With AM05, we obtain for KLi<sub>2</sub>Sb (#225) (remark: without LO-TO splitting) a highest zone-center phonon frequency of 246 cm-1.
With rVV10, we obtain for Al2S3 (C2/m) (-1% biaxial strain in the (001) plane) (remark: without LO-TO splitting) a highest zone-center phonon frequency of 529 cm-1.
Calculations on Hf2SnSe6 (P-3m1) (+1.5% biaxial strain in the (0001) plane, other dimensions held) with PET-MAD-S 1.6+D3(BJ) (machine-learned potential) (remark: without LO-TO splitting) yield a highest zone-center phonon frequency of 261 cm-1.
Calculations on Mg<sub>2</sub>AlNbO<sub>6</sub> (#146) with DFT-r2SCAN (remark: without LO-TO splitting) yield a highest zone-center phonon frequency of 802 cm-1.
With DFT-HSE06, we obtain for BeZnGe<sub>2</sub>As<sub>4</sub> (#82) (remark: without LO-TO splitting) a highest zone-center phonon frequency of 516 cm-1.
Calculations on Sc<sub>2</sub>GeSe<sub>4</sub> (#166) with rVV10 (remark: without LO-TO splitting) yield a highest zone-center phonon frequency of 264 cm-1.
With DFT-r2SCAN, we obtain for GaAl<sub>5</sub>Sb<sub>6</sub> (#21) (remark: without LO-TO splitting) a highest zone-center phonon frequency of 340 cm-1.
Calculations on Au2In2BiSb (R3m) with DFT-r2SCAN (remark: without LO-TO splitting) yield a highest zone-center phonon frequency of 125 cm-1.
With r²SCAN+D3(BJ), we obtain for HgAlSF (#156) (remark: without LO-TO splitting) a highest zone-center phonon frequency of 860 cm-1.
With MACE-MPA-0 (machine-learned potential), we obtain for GaTeS (#63) (at 4.5 GPa) (remark: without LO-TO splitting) a highest zone-center phonon frequency of 260 cm-1.
Calculations on PdNi2AgSn2 (Cmmm) (+2.4% biaxial strain in the (100) plane, other dimensions held) with DFT-PBEsol (remark: without LO-TO splitting) yield a highest zone-center phonon frequency of 216 cm-1.
Calculations on VN (vanadium nitride) (#189) (on the lattice of TiN) with DFT-PBEsol (remark: without LO-TO splitting) yield a highest zone-center phonon frequency of 631 cm-1.
Calculations on Zr2WMo3 (R-3m) with DFT-HSE06 (remark: without LO-TO splitting) yield a highest zone-center phonon frequency of 317 cm-1.
With vdW-DF-C09, we obtain for Ag<sub>2</sub>CdZrS<sub>4</sub> (#121) (remark: without LO-TO splitting) a highest zone-center phonon frequency of 366 cm-1.
Calculations on Sc<sub>6</sub>YBiO<sub>12</sub> (#148) with DFT-HSE06 (remark: without LO-TO splitting) yield a highest zone-center phonon frequency of 640 cm-1.
With DFT-PBEsol, we obtain for VAu<sub>4</sub> (#139) (-3% biaxial strain in the (001) plane) (remark: without LO-TO splitting) a highest zone-center phonon frequency of 250 cm-1.
Calculations on Na<sub>2</sub>Ba<sub>2</sub>BiSb (#115) with DFT-HSE06 (remark: without LO-TO splitting) yield a highest zone-center phonon frequency of 147 cm-1.
With PET-OMAD-S (machine-learned potential), we obtain for Ca<sub>3</sub>Pd<sub>2</sub> (#71) (remark: without LO-TO splitting) a highest zone-center phonon frequency of 206 cm-1.
Calculations on Hf<sub>2</sub>Mo (#63) (+2% uniaxial strain along [010], other dimensions held) with DFT-r2SCAN (remark: without LO-TO splitting) yield a highest zone-center phonon frequency of 188 cm-1.
With DFT-HSE06, we obtain for antiperovskite Ca3SnO (Pm-3m) (+0.75% biaxial strain in the (110) plane) (remark: without LO-TO splitting) a highest zone-center phonon frequency of 288 cm-1.
With DFT-r2SCAN, we obtain for Ba2NiSbO6 (Fm-3m) (remark: without LO-TO splitting) a highest zone-center phonon frequency of 629 cm-1.
With N12, we obtain for CdCN<sub>2</sub> (cadmium cyanamide) (#166) (remark: doubtful: differences from other cells or methods may come from unequal k-meshes, smearings or other settings; without LO-TO splitting) a highest zone-center phonon frequency of 2137 cm-1.
Calculations on RuAl2 (Fm-3m) with DFT-PBEsol (remark: without LO-TO splitting) yield a highest zone-center phonon frequency of 325 cm-1.
With DFT-PBEsol, we obtain for NaBe4As3 (P4/mmm) (remark: without LO-TO splitting) a highest zone-center phonon frequency of 559 cm-1.